Calculated properties

According to PBE, BaTi<sub>2</sub>HfO<sub>6</sub> (barium titanium hafnium oxide) (R32, #155) has a lattice constant a of 5.640 Å, a c lattice constant of 13.63 Å, a ρ<sub>calc</sub> of 6.737 g/cm3 and an average nearest-neighbour interatomic distance of 2.040 Å. According to r2SCAN, ordered Ta<sub>0.8</sub>Nb<sub>0.2</sub>P (P-6m2, #187) has a Voigt–Reuss–Hill shear modulus of 127.8 GPa, a Young's modulus (Voigt–Reuss–Hill average) of 317.8 GPa, a c<sub>11</sub> of 297.6 GPa, a c<sub>12</sub> of 124.0 GPa, a c<sub>13</sub> of 155.3 GPa and a c<sub>33</sub> of 438.9 GPa. At the vdW-DF-C09 level, Pb<sub>4</sub>SnSe<sub>4</sub>Te (R3m, #160) (remark: doubtful) shows a harmonic mean of the directional hole effective masses of 0.102 mₑ. At the PBEsol level, Au5CoSn6 (P-3m1) shows a ρ<sub>calc</sub> of 11.43 g/cm3, an average nearest-neighbour interatomic distance of 2.726 Å, a lattice constant a of 4.231 Å, a c lattice constant of 16.45 Å and an average Co-site bond length (8 nearest neighbors) of 2.624 Å. At the LAK level, Al4As3Sb (Pmm2) (remark: without LO-TO splitting) shows a highest Γ-point phonon frequency of 380 cm⁻¹. According to vdW-DF-cx, ordered TiCl<sub>1.5</sub>I<sub>1.5</sub> (Pm, #6) (uniaxial [010] strain of +0.75%) has a magnetic moment of 0.00 μB/atom. According to LDA, Rb4MoS4 (P-43m) has a largest on-site spin moment of 1.300 μB. At the r2SCAN level, InCu<sub>7</sub>O<sub>4</sub> (indium copper oxide) (C2/m, #12) ((001) in-plane biaxial strain of -1%) shows a longest center-to-vertex distance in the Cu coordination polyhedron of 1.850 Å. At the rev-vdW-DF2 level, HfSnTe4 (P-3m1) shows a c<sub>33</sub> of 27.70 GPa, a c<sub>44</sub> of 6.74 GPa and an isotropic Poisson ratio (VRH) of 0.290. At the PBEsol level, an ultrathin sheet of GaSe (gallium selenide) (using the GaTe cell parameters) shows an EA of 4.46 eV. At the PBE+D3(BJ) level, Ti2SSe2Te (P3m1) shows an electronic density of states near the Fermi level (within about 0.2 eV) of 0.596 states/eV per atom. According to PBEsol+D3(BJ), Zn2PCl (P3m1) (+1% biaxial strain in the (0001) plane) has a cell volume per atom of 20.8 A^3/atom. According to r2SCAN, VCoNiSi<sub>3</sub> (vanadium cobalt nickel silicide) (R3m, #160) (+3.6% strain along the [0001] axis, no transverse cell relaxation) has an electronic density of states near the Fermi level (within about 0.4 eV) of 0.492 states/eV per atom, a strain-induced change in total energy of 16.62 meV/atom and a uniaxial stress σ (positive in tension) of 10.91 GPa. According to PET-MAD-S 1.6 (machine-learned potential), ZnHfO<sub>3</sub> (zinc hafnium oxide) (R3c, #161) has a frequency of the lowest Γ-point optical mode (negative values denote imaginary frequencies) of 75.37 cm⁻¹. At the GW (G0W0 from PBE) level, HfZrS4 (P-3m1) (+1.6% biaxial strain in the (0001) plane) shows a theoretical bandgap of 1.65 eV. At the r2SCAN level, Ni<sub>3</sub>N (nickel nitride) (P6<sub>3</sub>22, #182) shows an electronic density of states near the Fermi level (within about 0.2 eV) of 0.556 states/eV per atom. According to PBE+D3(BJ), zinc-blende CdSe (F-43m) has an isotropic Poisson ratio (VRH) of 0.376, a polycrystalline longitudinal sound velocity of 3.516 km s⁻¹, a polycrystalline shear wave velocity of 1.569 km s⁻¹ and an elastic Debye temperature θ<sub>D</sub> of 172.2 K. In experiments on CdSe (P63mc), the Poisson's ratio is 0.37, the longitudinal speed of sound is 3.86 km/s (single crystal, 300 K, piezoelectrically active mode) and the Debye temperature is 181 K. In experiments on CdSe (hexagonal, class 6mm, P63mc), the transverse speed of sound is 1540 m/s (piezoelectrically stiffened shear mode v4D). At the PBE level, ordered CdS<sub>0.8</sub>Se<sub>0.2</sub> (Cm, #8) shows a theoretical smallest direct gap of 0.900 eV. According to optB88-vdW, RbBiS<sub>2</sub> (rubidium bismuth sulfide) (R-3m, #166) has a theoretical smallest direct gap of 1.707 eV. At the PBEsol level, TiNbSi<sub>2</sub> (titanium niobium silicide) (Immm, #71) ((001) in-plane biaxial strain of -0.5%) shows a longest center-to-vertex distance in the Si coordination polyhedron of 2.938 Å and a strain along the (001) plane normal of 0.527 %. According to SevenNet-l3i5 (machine-learned potential), an ultrathin sheet of TiSTe (in-plane ε<sub>xx</sub> = ε<sub>yy</sub> = -1%) has a frequency of the lowest Γ-point optical mode (negative values denote imaginary frequencies) of 87.66 cm⁻¹. According to PBE, the La-Ni-Cu-Al compound LaNi<sub>4</sub>Cu<sub>2</sub>Al<sub>6</sub> (Immm, #71) has a magnetic moment of 0.00 μB/atom. According to SevenNet-0 (machine-learned potential), ordered Mg<sub>0.375</sub>Cd<sub>0.125</sub>Zn<sub>0.5</sub>O (Pm, #6) ((001) in-plane biaxial strain of -1.2%) has a strain-induced change in total energy of 1.887 meV/atom and a mean in-plane stress σ<sub>∥</sub> (positive = tensile) of -1.956 GPa. At the HSE06@PBE level, pyrargyrite Ag3SbS3 (R3c) shows a theoretical bandgap of 1.00 eV. Experimentally, Ag3SbS3 (R3c) has a band gap of 1.77 eV (single crystal, thermal gap from intrinsic conductivity, conductivity vs temperature).